First-principles data

Within r2SCAN+rVV10, the band of the antisymmetric Hf-Cl stretch of Cl bonded to Hf (one mode per cell) at the reacting site after the step Ga-O-H* + HfCl4 → Ga-O-HfCl3* + HCl (earlier: GaMe3 binds at O-H and loses Me as CH4, then H2O replaces the grafted group's Me with OH, releasing CH4 (twice)) on α-cristobalite SiO2(101) surface with 4.9 single silanol groups per nm² (1.6 nm² cell) (remark: not checked against measurements; the product may have lower forms; less sure, as it couples to atoms that were held) is found to have an out-of-plane IR intensity per cell of 1.7 km/mol.